{"formula": "Sb2Ga2PAs3", "sg": "F-43m", "xc": "PET-OMAD-S (machine-learned potential)", "ΔEf [eV atom⁻¹]": 0.18}
{"formula": "W₃MoO₁₂", "sg": "Pmmm, #47", "xc": "PBEsol", "ΔEf [eV atom⁻¹]": -2.13}